Computed values

1. CsNbO3 (P4mm): hybrid DFT (HSE06) ρ 5.032 g/cm3, average nearest-neighbor distance ⟨dNN⟩ 2.108 Å, unit-cell parameter a 3.812 Å, c-axis lattice parameter 6.220 Å, average distance from the Cs site to its 12 nearest neighbors 3.336 Å
2. NiSiP₂ (No. 160): DFT (r2SCAN) ρ 3.697 g/cm3, average nearest-neighbor distance ⟨dNN⟩ 2.206 Å
3. MgHg₂Be₂S₅ (No. 119): hybrid DFT (HSE06) ρ 4.985 g/cm3, average nearest-neighbor distance ⟨dNN⟩ 2.316 Å, unit-cell parameter a 3.770 Å, c-axis lattice parameter 28.31 Å, average distance from the S site to its first coordination shell 2.325 Å
4. Ga₄GeO₄ (No. 36): hybrid DFT (HSE06) ρ 4.506 g/cm3, average nearest-neighbor distance ⟨dNN⟩ 1.940 Å, unit-cell parameter a 6.409 Å, b-axis length 9.330 Å, c-axis lattice parameter 10.24 Å, average distance from the Ga site to its 3 nearest neighbors 1.914 Å
5. NaBrF (I4/mmm): hybrid DFT (HSE06) ρ 3.392 g/cm3, average nearest-neighbor distance ⟨dNN⟩ 2.270 Å, unit-cell parameter a 3.520 Å, c-axis lattice parameter 19.26 Å, average distance from the Br site to its first coordination shell 2.304 Å
6. GaAlNBi (No. 156): DFT (r2SCAN) ρ 6.586 g/cm3, average nearest-neighbor distance ⟨dNN⟩ 2.131 Å, unit-cell parameter a 3.207 Å, c-axis lattice parameter 9.052 Å, average distance from the Bi site to its 4 nearest neighbors 3.099 Å
7. LaPdCuCd (No. 160): DFT (r2SCAN) ρ 8.095 g/cm3, average nearest-neighbor distance ⟨dNN⟩ 2.769 Å, unit-cell parameter a 4.601 Å, c-axis lattice parameter 14.14 Å, average distance from the Cd site to its 6 nearest neighbors 2.726 Å
8. CaNi2Sb2 (I4/mmm): DFT (PBEsol) ρ 6.725 g/cm3, average nearest-neighbor distance ⟨dNN⟩ 2.656 Å, unit-cell parameter a 4.320 Å, c-axis lattice parameter 10.61 Å, average distance from the Ca site to its 18 nearest neighbors 3.451 Å
9. FeAlO₄ (No. 14): DFT (r2SCAN) (remark: not the ground state) ρ 4.539 g/cm3, average nearest-neighbor distance ⟨dNN⟩ 1.829 Å, unit-cell parameter a 5.217 Å, b-axis length 4.353 Å, c-axis lattice parameter 5.219 Å, conventional-cell β 115.0 °
10. LiLuNiGe (F-43m): DFT (r2SCAN) ρ 8.896 g/cm3, average nearest-neighbor distance ⟨dNN⟩ 2.668 Å, unit-cell parameter a 6.161 Å, average distance from the Ge site to its 8 nearest neighbors 2.668 Å
11. Ni₄CoAl₅ (No. 123): DFT (r2SCAN) ρ 6.125 g/cm3, average nearest-neighbor distance ⟨dNN⟩ 2.468 Å, unit-cell parameter a 2.844 Å, c-axis lattice parameter 14.36 Å, average distance from the Co site to its 12 nearest neighbors 2.587 Å
12. Cu₂HgIn₂Se₅ (No. 8): DFT (r2SCAN) ρ 6.196 g/cm3, average nearest-neighbor distance ⟨dNN⟩ 2.475 Å, unit-cell parameter a 21.67 Å, b-axis length 4.162 Å, c-axis lattice parameter 5.873 Å, conventional-cell β 105.6 °
13. Fe₄O₅ (No. 87): DFT (r2SCAN) ρ 4.918 g/cm3, average nearest-neighbor distance ⟨dNN⟩ 1.973 Å, unit-cell parameter a 7.556 Å, c-axis lattice parameter 3.588 Å, average distance from the Fe site to its 6 nearest neighbors 2.156 Å
14. Ni₄In₃Sn₃ (No. 156): DFT (r2SCAN) ρ 8.321 g/cm3, average nearest-neighbor distance ⟨dNN⟩ 2.555 Å, unit-cell parameter a 4.123 Å, c-axis lattice parameter 12.68 Å, average distance from the Ni site to its 8 nearest neighbors 2.642 Å
15. W3Si2 (P4/mbm): DFT (r2SCAN) ρ 14.14 g/cm3, average nearest-neighbor distance ⟨dNN⟩ 2.509 Å, unit-cell parameter a 6.559 Å, c-axis lattice parameter 3.317 Å, average distance from the W site to its first coordination shell 2.548 Å
16. Al₅S₆ (No. 12): DFT (r2SCAN) ρ 2.853 g/cm3, average nearest-neighbor distance ⟨dNN⟩ 2.428 Å, unit-cell parameter a 6.169 Å, b-axis length 10.64 Å, c-axis lattice parameter 6.161 Å, conventional-cell β 109.6 °
17. C₈H₁₈N₂Se₄ (No. 12): HSE06+D3 ρ 1.987 g/cm3, average nearest-neighbor distance ⟨dNN⟩ 1.201 Å, unit-cell parameter a 14.68 Å, b-axis length 7.492 Å, c-axis lattice parameter 6.979 Å, conventional-cell β 93.58 °
18. HfVSe2Te2 (Cm): r2SCAN+D3(BJ) ρ 6.932 g/cm3, average nearest-neighbor distance ⟨dNN⟩ 2.633 Å, unit-cell parameter a 14.41 Å, b-axis length 3.669 Å, c-axis lattice parameter 6.493 Å, conventional-cell β 116.3 °
19. LT-TiPtGe, +1.5% uniaxial strain parallel to [110]: hybrid DFT (HSE06) ρ 9.993 g/cm3, average nearest-neighbor distance ⟨dNN⟩ 2.565 Å, distance from platinum to the closest atom in its first coordination shell 2.564 Å, maximum distance from Pt to its first-shell neighbors 2.582 Å, strain averaged over the two transverse directions -0.443 %
20. KAsH₄ (No. 5): DFT (PBEsol) ρ 2.264 g/cm3, average nearest-neighbor distance ⟨dNN⟩ 1.838 Å, unit-cell parameter a 6.922 Å, b-axis length 4.549 Å, c-axis lattice parameter 5.501 Å, conventional-cell β 91.09 °
21. Cs₂MnF₄ (No. 139): hybrid DFT (HSE06) (remark: not the ground state) ρ 4.659 g/cm3, average nearest-neighbor distance ⟨dNN⟩ 2.403 Å, unit-cell parameter a 4.371 Å, c-axis lattice parameter 14.80 Å, average distance from the F site to its first coordination shell 2.155 Å; vs measured: a = 4.31, c = 14.63 Å (tetragonal, high-temperature form, X-ray powder diffraction)
22. PbMgS₂ (No. 122): DFT (r2SCAN) ρ 4.349 g/cm3, average nearest-neighbor distance ⟨dNN⟩ 2.554 Å, unit-cell parameter a 6.300 Å, c-axis lattice parameter 11.38 Å, average distance from the Mg site to its 4 nearest neighbors 2.451 Å
23. NaAuTe₂ (No. 12): DFT (PBEsol) ρ 6.311 g/cm3, average nearest-neighbor distance ⟨dNN⟩ 2.815 Å, unit-cell parameter a 10.29 Å, b-axis length 4.088 Å, c-axis lattice parameter 6.822 Å, conventional-cell β 119.4 °
24. HfIrNiSi₂ (No. 66): DFT (r2SCAN) ρ 11.23 g/cm3, average nearest-neighbor distance ⟨dNN⟩ 2.401 Å, unit-cell parameter a 5.334 Å, b-axis length 9.766 Å, c-axis lattice parameter 5.511 Å, average distance from the Ir site to its 4 nearest neighbors 2.366 Å